| compound | space group | case | theory | remark | result |
|---|---|---|---|---|---|
| ZnGePAs | R3m | biaxially strained by +1% in the (0001) plane | PET-OMAD-S (machine-learned potential) | - | mean atomic volume 21.5 Å³ per atom |
| ordered InGa$_{0.5}$Al$_{0.5}$S$_3$ | Cm | - | PBE+D3 | - | directionally averaged hole effective mass (harmonic mean) 1.226 m_0 |
| ordered CrHf$_{0.5}$Zr$_{0.5}$N$_2$ | Cmmm | -4.5% (001) biaxial strain, out-of-plane dimension fixed | SevenNet-l3i5 (machine-learned potential) | - | energy difference ΔE with respect to the unstrained lattice 85.03 meV/atom; mean biaxial stress (tension positive) -31.06 GPa |
| Hf$_2$Nb$_3$CN$_4$ | Immm | - | PBE | - | formation enthalpy -1.35 eV per atom |
| KNaZn2F6 | Fm-3m | +3% uniaxial strain along [001] | PBE | - | electron band mass 0.45 m_0 |
| Cs2PdCl4 | P4/mmm | on the lattice of Tl2PdCl4 | MACE-MPA-0 (machine-learned potential) | without LO-TO splitting | top zone-centre optical mode 312 cm-1 |
| MgCd3Zn3O7 | Cm | - | MACE-MPA-0 (machine-learned potential) | without LO-TO splitting | top zone-centre optical mode 513 cm-1 |
| Ba$_3$In$_2$O$_3$Se$_3$ | Imm2 | - | PBEsol | - | formation enthalpy -1.62 eV per atom |
| lanthanum titanium niobium oxide LaTi$_2$NbO$_7$ | Cmcm | - | MACE-MPA-0 (machine-learned potential) | - | mean atomic volume 12.7 Å³ per atom |
| Ge2CO2 | I-4m2 | -2.4% biaxial strain in the (001) plane | LDA | - | calculated smallest direct gap 1.854 eV |
| BaSrCaMgGe$_2$O$_8$ | P3m1 | - | rigid-ion Morse (force field) | - | wavenumber of the lowest-lying optical phonon at the Brillouin zone centre (negative if imaginary) -166.6 cm-1 |
| titanium tantalum molybdenum silicide Ti$_2$TaMoSi$_4$ | Pmm2 | biaxially strained by +0.75% in the (001) plane | PBEsol | - | mean atomic volume 14.9 Å³ per atom |
| ordered Ge$_{0.125}$Si$_{0.875}$C | R3m | biaxially strained by +1.6% in the (0001) plane | r2SCAN | - | strain perpendicular to the (0001) plane -0.283 % |
| Au$_2$Te$_2$Se | - | ultrathin sheet | PBEsol | doubtful | DOS near E$_F$ (about ±0.2 eV) 0.529 states/eV per atom |
| K$_3$B$_2$Nb$_3$O$_{12}$ | P31m | biaxially strained by +2.4% in the (0001) plane | PBEsol | doubtful | directionally averaged hole effective mass (harmonic mean) 1.976 m_0; energy difference ΔE with respect to the unstrained lattice 15.45 meV/atom |
| cubic CsPbI$_3$ | - | - | GW (G₀W₀@PBE) | - | calculated electronic band gap 2.25 eV |